SnNbS<sub>4</sub> (space group P2/m, No. 10)
functional: PBEsol
remark: doubtful: it includes the strain energy of another functional's geometry
energy of mixing from SnS2 and NbS2 in the P-3m1 structure: 78.73 meV/atom